Simulation summary

B₆N₅P in P6̄2m, no. 189, at 3 GPa by rev-vdW-DF2 -> change in volume -6.803 %
LuY₂O₄Cl in P4/mmm, no. 123, at 6 GPa by DFT (PBE) -> change in volume -8.337 %
Hf₂Ti₂AlN₃ in P3̄m1, no. 164, at 16 GPa by DFT (PBEsol) -> change in volume -6.483 %
2H-WSe2 in P63/mmc, at 2 GPa by PBE+D3(BJ) -> change in volume -3.361 %
In₈PAs₇ in I4̄2m, no. 121, at 2 GPa by DFT (PBEsol) -> change in volume -3.192 %
Cs4TiGeCl12 in R-3m, at 2 GPa by DFT (PBE) -> change in volume -13.78 %
BaSrO2 in P4/mmm, at 3 GPa by DFT (PBEsol) -> change in volume -3.272 %
rutile-type silicon dioxide, at 8 GPa by DFT (PBEsol) -> change in volume -2.562 %
ScBP₂ in P3̄m1, no. 164, at 2.5 GPa by r2SCAN meta-GGA -> change in volume -2.181 %
La₂AgInSb₄ in P4̄m2, no. 115, at 3 GPa by r2SCAN meta-GGA -> change in volume -5.009 %
CdSnO2 in P4mm, at 2 GPa by r2SCAN+D3(BJ) -> change in volume -4.923 %
LaTaP₂Cl₂ in R3̄m, no. 166, at 4 GPa by DFT (PBE) -> change in volume -5.971 %